DFT results

Within r²SCAN, antiperovskite Sc3InN [Pm-3m] (-2.4% uniaxial strain along [110]) is found to have a ρ of 5.029 g/cm^3, a nearest-neighbor distance averaged over all atoms of 2.386 angstrom, a minimum distance from Sc to its nearest neighbors of 2.206 angstrom, a longest Sc–neighbour distance in the first coordination sphere of 2.238 angstrom and a mean strain normal to the load axis of 0.461 %.

Ca₂Zn₃CdSe₂Te₄ [C2, monoclinic] was studied in r²SCAN, where its ρ equals 4.585 g/cm^3, its nearest-neighbor distance averaged over all atoms equals 2.659 angstrom, its lattice parameter along the a axis equals 6.283 angstrom, its unit-cell edge length b equals 19.40 angstrom, its c lattice constant equals 6.285 angstrom and its cell angle beta (conventional cell) equals 91.16 °.

Within r²SCAN, the Pd-Cu-Au-Sn compound Pd₄CuAuSn₄ [C2/m, monoclinic] is found to have a ρ of 10.08 g/cm^3, a nearest-neighbor distance averaged over all atoms of 2.700 angstrom, a lattice parameter along the a axis of 13.43 angstrom, a unit-cell edge length b of 4.456 angstrom, a c lattice constant of 7.846 angstrom and a cell angle beta (conventional cell) of 125.4 °.

Within r²SCAN, ordered SrSe₀.₅S₂.₅ [P1, triclinic] is found to have a ρ of 3.350 g/cm^3, a nearest-neighbor distance averaged over all atoms of 2.368 angstrom, a lattice parameter along the a axis of 5.240 angstrom, a unit-cell edge length b of 5.591 angstrom, a c lattice constant of 7.050 angstrom and a nearest-neighbor distance averaged over Se atoms of 2.228 angstrom.

Mg₂ZnHg₃Se₃Te₃ [Cm, monoclinic] was studied in HSE, where its ρ equals 6.092 g/cm^3, its nearest-neighbor distance averaged over all atoms equals 2.650 angstrom, its lattice parameter along the a axis equals 7.645 angstrom, its unit-cell edge length b equals 13.25 angstrom, its c lattice constant equals 7.628 angstrom and its cell angle beta (conventional cell) equals 109.5 °.

the Ta-Nb-Ti compound TaNbTi [Imma, orthorhombic] was studied in GGA-PBEsol, where its ρ equals 10.31 g/cm^3, its nearest-neighbor distance averaged over all atoms equals 2.764 angstrom, its lattice parameter along the a axis equals 5.176 angstrom, its unit-cell edge length b equals 5.397 angstrom, its c lattice constant equals 7.420 angstrom and its average Ti-site bond length (12 nearest neighbors) equals 2.863 angstrom.

Within r²SCAN, VCr₃SeS₅ [P1, triclinic] (remark: not the ground state) is found to have a ρ of 4.098 g/cm^3, a nearest-neighbor distance averaged over all atoms of 2.411 angstrom, a lattice parameter along the a axis of 6.080 angstrom, a unit-cell edge length b of 6.088 angstrom, a c lattice constant of 6.570 angstrom and an average bond length from Se to its 4 closest atoms of 2.530 angstrom.

Within r²SCAN, Ti3NbV2Bi2 [I4mm] is found to have a ρ of 8.755 g/cm^3, a nearest-neighbor distance averaged over all atoms of 2.787 angstrom, a lattice parameter along the a axis of 4.910 angstrom, a c lattice constant of 11.90 angstrom, an average bond length from Ti to its 14 closest atoms of 3.058 angstrom and an average bond length from Nb to its 14 closest atoms of 3.061 angstrom.

Sn₂TiS₆ (tin titanium sulfide) [C2/m, monoclinic] was studied in rVV10, where its ρ equals 3.916 g/cm^3, its nearest-neighbor distance averaged over all atoms equals 2.536 angstrom, its lattice parameter along the a axis equals 13.13 angstrom, its unit-cell edge length b equals 3.641 angstrom, its c lattice constant equals 8.718 angstrom and its cell angle beta (conventional cell) equals 103.7 °.

Within HSE, LiSrSb [P4/nmm] is found to have a ρ of 4.322 g/cm^3, a nearest-neighbor distance averaged over all atoms of 3.033 angstrom, a lattice parameter along the a axis of 4.744 angstrom, a c lattice constant of 7.385 angstrom and an average Sb-site bond length (4 nearest neighbors) of 2.879 angstrom.

1T-SiTe₂ [P3̄m1, trigonal] was studied in r²SCAN, where its ρ equals 5.313 g/cm^3, its nearest-neighbor distance averaged over all atoms equals 2.718 angstrom, its lattice parameter along the a axis equals 3.798 angstrom, its c lattice constant equals 7.089 angstrom and its average Si-site bond length (6 nearest neighbors) equals 2.718 angstrom. In experiments on SiTe2 (phase not stated), the density is 4.39 g/cm³.

AlSiTe [R3̄m, rhombohedral] was studied in r2SCAN+rVV10, where its ρ equals 3.727 g/cm^3, its nearest-neighbor distance averaged over all atoms equals 2.498 angstrom, its lattice parameter along the a axis equals 3.995 angstrom, its c lattice constant equals 35.34 angstrom and its average Te-site bond length (3 nearest neighbors) equals 2.644 angstrom.

ordered Hg₀.₅Cd₀.₅Se [Cm, monoclinic] was studied in r²SCAN, where its ρ equals 6.697 g/cm^3, its nearest-neighbor distance averaged over all atoms equals 2.660 angstrom, its lattice parameter along the a axis equals 14.45 angstrom, its unit-cell edge length b equals 4.360 angstrom, its c lattice constant equals 7.531 angstrom and its cell angle beta (conventional cell) equals 100.1 °.

Within r²SCAN, the Al-Sc-Au-Zn compound Al₃Sc₂Au₂Zn [P4̄m2, tetragonal] is found to have a ρ of 7.605 g/cm^3, a nearest-neighbor distance averaged over all atoms of 2.833 angstrom, a lattice parameter along the a axis of 4.242 angstrom, a c lattice constant of 7.648 angstrom and an average Al-site bond length (14 nearest neighbors) of 3.041 angstrom.

half-Heusler LiCaP was studied in r²SCAN, where its ρ equals 1.891 g/cm^3, its nearest-neighbor distance averaged over all atoms equals 2.812 angstrom, its lattice parameter along the a axis equals 6.494 angstrom and its average Ca-site bond length (4 nearest neighbors) equals 2.812 angstrom.

VPdSi2 [P4/mmm] was studied in r²SCAN, where its ρ equals 6.697 g/cm^3, its nearest-neighbor distance averaged over all atoms equals 2.539 angstrom, its lattice parameter along the a axis equals 3.023 angstrom, its c lattice constant equals 5.792 angstrom and its average V-site bond length (8 nearest neighbors) equals 2.492 angstrom.